Calculated properties

ωB97X-D3(BJ) run on gaseous Si(NMe2)(OMe), name: (dimethylamido)(methoxo)silicon finished: Si–N distance = 1.709 angstrom, Si–O distance = 1.664 angstrom, N–Si–O angle = 100 degrees
B3LYP-D4/C-PCM run on the second intermediate in the aqueous cleavage of the Si-N bond of Si(OH)-NH at a corner of the cage Si4(NH)6, whose other corners bear H (a cluster model of silicon nitride) by F⁻, 3 further explicit waters, etchant at 1 mol/L, associative path; at this point: adduct finished: interatomic distance r(Si-N) for the bond to the departing group = 2.038 angstrom, Si-F bond length (entering group) = 1.731 angstrom, new bond–leaving group bond angle = 173 degrees
ωB97X-D3(BJ) run on transition state of the gas-phase reaction Si(CH3)3(NHSi(CH3)3) + SiH(NH2)3 → SiH(CH3)3 + Si(CH3)3(NHSi(NH2)3), singlet path; second reactant: a molecular model of a hydride on nitride; surface modeled: silicon nitride finished: Si-N distance (breaking bond) = 2.08 angstrom, Si–N Mayer BO (bond being broken) = 0.55, Si-H distance (breaking bond) = 1.99 angstrom, Si–H Mayer BO (bond being broken) = 0.19, r_Si–H (forming bond) = 1.59 angstrom, Mayer bond order of the incipient Si···H bond = 0.69
ωB97X-D3(BJ) run on gaseous Si(NH2)(OMe)⁺, doublet, cation of: amido(methoxo)silicon finished: Si–N distance = 1.648 angstrom, Si–O distance = 1.566 angstrom, N–Si–O angle = 117 degrees
B3LYP-D4/C-PCM run on second transition state in the aqueous cleavage of the Si-N bond of Si(NHSiH3)(NH2)2-NH2 (a cluster model of silicon nitride) by water, 3 further explicit waters, in pure water, associative path; at this point: H transfer finished: interatomic distance r(Si-N) for the bond to the departing group = 1.833 angstrom, magnitude of the imaginary vibrational frequency = 652 1/cm
B3LYP-D4/C-PCM run on the third transition state in the aqueous cleavage of the Si-N bond of Si(NH2)3-NHSi(CH3)3 (a cluster model of SiCN) by acid hydrolysis with H3O⁺, 3 further explicit waters, etchant at 1 mol/L, associative path; at this point: 2 H transfers finished: interatomic distance r(Si-N) for the bond to the departing group = 1.733 angstrom, magnitude of the imaginary vibrational frequency = 842 1/cm
B3LYP-D4/C-PCM run on first intermediate in the aqueous cleavage of the Si-N bond of Si(OSi(OH)3)(OH)2-NHSiH3 (a cluster model of nitride with silica on it) by acid hydrolysis with H3O⁺, 3 further explicit waters, etchant at 1 mol/L, associative path; at this point: adduct finished: interatomic distance r(Si-N) for the bond to the departing group = 1.947 angstrom
B3LYP-D4/C-PCM run on fourth intermediate in the aqueous cleavage of the Si-N bond of Si(NH2)2(OH)-NHSiH3 (a cluster model of silicon nitride) by water (helped by H2SO4), 3 further explicit waters, etchant at 1 mol/L, its parts already together, associative path; at this point: adduct finished: interatomic distance r(Si-N) for the bond to the departing group = 1.957 angstrom
B3LYP-D4/C-PCM run on the third transition state in the aqueous cleavage of the Si-N bond of SiF3-NHSiH3 (a cluster model of silicon nitride) by water (helped by NH3), 3 further explicit waters, etchant at 1 mol/L, associative path; at this point: H transfer finished: interatomic distance r(Si-N) for the bond to the departing group = 1.822 angstrom, magnitude of the imaginary vibrational frequency = 442 1/cm
B3LYP-D4/C-PCM run on third transition state in the aqueous cleavage of the Si-N bond of Si(NHSiH3)2F-NHSiH3 (a cluster model of silicon nitride) by HO2⁻ (keeping its O-O bond), 3 further explicit waters, etchant at 1 mol/L, associative path; at this point: Si-N breaks finished: interatomic distance r(Si-N) for the bond to the departing group = 2.496 angstrom, magnitude of the imaginary vibrational frequency = 112 1/cm
B3LYP-D4/C-PCM run on the third transition state in the aqueous cleavage of the Si-N bond of SiF3-NHSiH3 (a cluster model of silicon nitride) by F⁻ with NH4⁺, 3 further explicit waters, etchant at 1 mol/L, its parts already together, associative path; at this point: H transfer finished: interatomic distance r(Si-N) for the bond to the departing group = 1.865 angstrom, magnitude of the imaginary vibrational frequency = 1088 1/cm
ωB97X-D3(BJ) run on the reactant complex of the gas-phase reaction Si(CH3)3(N(CH3)2) + cyclo[OSiH2OSiH2] → Si(CH3)3(OSiH2OSiH2N(CH3)2), singlet; second reactant: a molecular model of a siloxane ring of two Si; surface modeled: silica finished: Si–N separation for the bond created by the reaction = 2.12 angstrom, Si-N MBO (bond formed on reaction) = 0.48
B3LYP-D4/C-PCM run on third transition state in the aqueous cleavage of the Si-N bond of Si(NHSiH3)(OH)2-NHSiH3 (a cluster model of silicon nitride) by F⁻, 3 further explicit waters, etchant at 1 mol/L, associative path; at this point: Si-N breaks and H transfer finished: interatomic distance r(Si-N) for the bond to the departing group = 2.122 angstrom, magnitude of the imaginary vibrational frequency = 805 1/cm
B3LYP-D4/C-PCM run on second intermediate in the aqueous cleavage of the Si-N bond of Si(NH2)3-NHSiF3 (a cluster model of silicon nitride) by water, 3 further explicit waters, in pure water, associative path; at this point: adduct finished: interatomic distance r(Si-N) for the bond to the departing group = 1.782 angstrom, Si-O bond length (entering group) = 1.768 angstrom, new bond–leaving group bond angle = 93 degrees
B3LYP-D4/C-PCM run on third transition state in the aqueous cleavage of the Si-N bond of Si(OH)3-N(SiH3)2 (a cluster model of silicon nitride) by HF2⁻ with NH4⁺, 3 further explicit waters, etchant at 1 mol/L, its parts already together, associative path; at this point: Si-N breaks finished: interatomic distance r(Si-N) for the bond to the departing group = 2.281 angstrom, magnitude of the imaginary vibrational frequency = 147 1/cm
ωB97X-D3(BJ) run on gaseous Si(NH2)(OMe)⁻, doublet, anion of: amido(methoxo)silicon (remark: more diffuse functions might bind the anion more; the ion is at best metastable) finished: Si–N distance = 1.812 angstrom, Si–O distance = 1.758 angstrom, N–Si–O angle = 98 degrees